Computed values

compound, system, theory, p contribution to the site's PAW-sphere spin magnetisation [electrons]
AlN (aluminum nitride), "Zn_Al–Y_Al complex, charge +1, spin 1, about C1 symmetry, nucleus: N with 2 Al at 1.87 to 1.93 Å, 1 Zn at 1.96 Å and 1 Y at 2.18 Å, with the most spin", HSE06, 0.435
ZnO (zinc oxide), "N_O–Cu_Zn complex, charge -1, spin 1/2, about C3v symmetry, nucleus: N with 1 Cu at 1.87 Å and 3 Zn at 1.92 Å, part of the defect, 1.87 Å from the atom with the most spin", HSE06, 0.119